DFT results

r²SCAN-D4//ωB97X-D3(BJ) gives the gas-phase dissociative electron attachment e⁻ + InF3(OMe2) → InF2(OMe2) + F⁻ (remark: not checked against measurements) a 0 K thermochemical threshold energy of 1.35 eV.
r²SCAN-D4//ωB97X-D3(BJ) predicts that BO⁺ formation from gas-phase BOI (e⁻ + BOI → BO⁺ + I + 2e⁻) (remark: not checked against measurements) has a 0 K thermochemical threshold energy of 16.82 eV.
CCSD(T)//ωB97X-D3(BJ) predicts that the gas-phase dissociative electron attachment e⁻ + Mg(OH)(OiPr) → Mg(OiPr)⁻ + OH (remark: not checked against measurements) has a 0 K thermochemical threshold energy of 3.44 eV.
ωB97M-V//ωB97X-D3(BJ) gives the dipolar dissociation (DD) channel e⁻ + SiOFBr → F⁻ + [SiOBr]⁺ + e⁻ (gas phase) (remark: not checked against measurements) a 0 K thermochemical threshold energy of 11.76 eV.
PBE0-D3(BJ)//ωB97X-D3(BJ) predicts that the gas-phase dissociative ionization e⁻ + InF3(py) → InF3⁺ + pyridine + 2 e⁻ (py: pyridine) (remark: not checked against measurements) has a 0 K thermochemical threshold energy of 14.33 eV.
B2GP-PLYP-D3(BJ)//ωB97X-D3(BJ) predicts that the gas-phase dissociative electron attachment e⁻ + Zr(NMe2)2(OH)2 → Zr(NMe2)(OH)2 + NMe2⁻ (remark: not checked against measurements) has a 0 K thermochemical threshold energy of 3.29 eV.
CCSD(T)//ωB97X-D3(BJ) gives the electron-induced heterolytic dissociation GaH(NH₃) → GaH⁻ + NH₃⁺ in the gas phase (remark: not checked against measurements) a 0 K thermochemical threshold energy of 10.39 eV.
ωB97M-V//ωB97X-D3(BJ) predicts that dissociative electron ionisation of isolated Se(CF₃)Cl (products: SeCl, CF₃⁺, 2 e⁻) (remark: not checked against measurements) has a 0 K thermochemical threshold energy of 11.45 eV.
r²SCAN-D4//ωB97X-D3(BJ) gives the gas-phase ion-pair formation e⁻ + SiF3(OSiMe3) → SiF3⁻ + OSiMe3⁺ (rearranged) + e⁻ (remark: not checked against measurements) a 0 K thermochemical threshold energy of 9.94 eV.
r²SCAN-D4//ωB97X-D3(BJ) gives dissociative electron attachment to gas-phase RhO₂ yielding RhO⁻ + O (remark: not checked against measurements) a 0 K thermochemical threshold energy of 3.10 eV.
ωB97M-V//ωB97X-D3(BJ) predicts that the gas-phase dissociative electron attachment e⁻ + MoI2 → MoI + I⁻ (remark: not checked against measurements) has a 0 K thermochemical threshold energy of -0.47 eV.
r²SCAN-D4//ωB97X-D3(BJ) predicts that the gas-phase dissociative electron attachment e⁻ + BaI2 → BaI⁻ + I (remark: not checked against measurements) has a 0 K thermochemical threshold energy of 2.91 eV.
PBE0-D3(BJ)//ωB97X-D3(BJ) gives the gas-phase dissociative ionization e⁻ + BF3 → BF2 + F⁺ + 2 e⁻ (remark: not checked against measurements) a 0 K thermochemical threshold energy of 24.54 eV.
B2GP-PLYP-D3(BJ)//ωB97X-D3(BJ) gives the gas-phase ion-pair formation e⁻ + CHFBrI → CHFBr⁺ + I⁻ + e⁻ (remark: not checked against measurements) a 0 K thermochemical threshold energy of 7.42 eV.
r²SCAN-D4//ωB97X-D3(BJ) predicts that the gas-phase dissociative electron attachment e⁻ + BCl2(NH2) → BCl(NH2) + Cl⁻ (remark: not checked against measurements) has a 0 K thermochemical threshold energy of 1.46 eV.
r²SCAN-D4//ωB97X-D3(BJ) predicts that the gas-phase dissociative ionization e⁻ + Ir(thd)(CO)2 → Ir(thd)(CO)⁺ + CO + 2 e⁻ (thd: 2,2,6,6-tetramethyl-3,5-heptanedionato) (remark: not checked against measurements; includes a large, rough spin-orbit shift) has a 0 K thermochemical threshold energy of 10.52 eV.
PBE0-D3(BJ)//ωB97X-D3(BJ) gives dissociative electron attachment to gas-phase SnFCl₃ yielding SnFCl₂⁻ + Cl (remark: not checked against measurements) a 0 K thermochemical threshold energy of -0.51 eV.
B2GP-PLYP-D3(BJ)//ωB97X-D3(BJ) gives the gas-phase dissociative electron attachment e⁻ + SiMe(NMe2)2 → Si(NMe2)2 + CH3⁻ (remark: not checked against measurements) a 0 K thermochemical threshold energy of 1.76 eV.
B2GP-PLYP-D3(BJ)//ωB97X-D3(BJ) predicts that dissociative electron attachment to gas-phase TeHBr yielding TeBr⁻ + H (remark: not checked against measurements) has a 0 K thermochemical threshold energy of 0.17 eV.
ωB97M-V//ωB97X-D3(BJ) gives the gas-phase ion-pair formation e⁻ + Al(CH2tBu)Cl2 → Al(CH2tBu)Cl⁺ + Cl⁻ + e⁻ (remark: not checked against measurements) a 0 K thermochemical threshold energy of 7.85 eV.
PBE0-D3(BJ)//ωB97X-D3(BJ) gives dissociative electron attachment to gas-phase TiCl₄(AsH₃) yielding TiCl₃(AsH₃)⁻ + Cl (remark: not checked against measurements) a 0 K thermochemical threshold energy of 1.41 eV.
PBE0-D3(BJ)//ωB97X-D3(BJ) predicts that the electron-induced heterolysis MnO(OH) → MnO⁺ + OH⁻ in the gas phase (remark: not checked against measurements) has a 0 K thermochemical threshold energy of 10.61 eV.
r²SCAN-D4//ωB97X-D3(BJ) predicts that the dipolar dissociation (DD) channel e⁻ + SO₂F₂ → F⁻ + [SO₂F]⁺ + e⁻ (gas phase) (remark: not checked against measurements) has a 0 K thermochemical threshold energy of 11.78 eV.
B2GP-PLYP-D3(BJ)//ωB97X-D3(BJ) predicts that the gas-phase ion-pair formation e⁻ + Cu(CO)2 → Cu(CO)⁻ (as loosely held pieces) + CO⁺ + e⁻ (remark: not checked against measurements; a ground state's spin is unsure) has a 0 K thermochemical threshold energy of 14.59 eV.
r²SCAN-D4//ωB97X-D3(BJ) gives dissociative ionization of gaseous SiF₃(OSiH₃) into SiF₂(OSiH₃) + F⁺ + 2 e⁻ by electron impact (remark: not checked against measurements) a 0 K thermochemical threshold energy of 24.40 eV.
CCSD(T)//ωB97X-D3(BJ) predicts that the gas-phase dissociative electron attachment e⁻ + SiMe(vinyl) → Si(vinyl) + CH3⁻ (remark: not checked against measurements) has a 0 K thermochemical threshold energy of 3.10 eV.
CCSD(T)//ωB97X-D3(BJ) predicts that the electron-induced heterolytic dissociation Co(SiH₃)(CO) → Co(SiH₃)⁻ + CO⁺ in the gas phase (remark: not checked against measurements; a ground state's spin is unsure) has a 0 K thermochemical threshold energy of 14.60 eV.
r²SCAN-D4//ωB97X-D3(BJ) gives the gas-phase dissociative electron attachment e⁻ + Si(vinyl)Cl3 → SiCl3 + C2H3⁻ (remark: not checked against measurements) a 0 K thermochemical threshold energy of 3.48 eV.
PBE0-D3(BJ)//ωB97X-D3(BJ) gives the gas-phase dissociative ionization e⁻ + MoCpMe(CO) → MoMe(CO)⁺ + Cp + 2 e⁻ (remark: not checked against measurements; a ground state's spin is unsure) a 0 K thermochemical threshold energy of 10.72 eV.
PBE0-D3(BJ)//ωB97X-D3(BJ) gives the gas-phase dissociative ionization e⁻ + AlH3(PMe3) → AlH2(PMe3)⁺ + H + 2 e⁻ (remark: not checked against measurements) a 0 K thermochemical threshold energy of 8.72 eV.
r²SCAN-D4//ωB97X-D3(BJ) gives the gas-phase dissociative electron attachment e⁻ + ZnMe(hmds) → ZnMe + hmds⁻ (hmds: bis(trimethylsilyl)amido) (remark: not checked against measurements) a 0 K thermochemical threshold energy of 1.42 eV.
r²SCAN-D4//ωB97X-D3(BJ) predicts that the electron-induced heterolysis BH₂(CF₃) → BH₂⁺ + CF₃⁻ in the gas phase (remark: not checked against measurements) has a 0 K thermochemical threshold energy of 11.12 eV.